bare Ru(0001) slab, Se atom (bonded to 2 H, and to Ru of the surface) of intact adsorbed H2Se, adsorbate coverage of 0.99 per nm² by r2SCAN ΔSCF on r2SCAN+rVV10 geometries (remark: its lab check passed, but had no case like this; its calibration, in a metal, may not carry over; at best metastable, as a reacted form is lower) → Se 3d5/2 binding energy (referenced to the Fermi level, calibrated to one measured line) 56.10 eV
bare Rh(111), Se atom (bonded to 2 H, and to Rh of the surface) of intact adsorbed H2Se, coverage 1.01 per nm² by RPBE ΔSCF on r2SCAN+rVV10 geometries (remark: its lab check passed, but had no case like this; its calibration, in a metal, may not carry over; at best metastable, as a reacted form is lower) → Se 3d5/2 binding energy (referenced to the Fermi level, calibrated to one measured line) 55.91 eV